DFT results

Within LDA, the (11-20) surface of SnSi5 (P3m1) (7.9 Å film, hydrogen-capped) is found to have an electron affinity of 3.7 eV.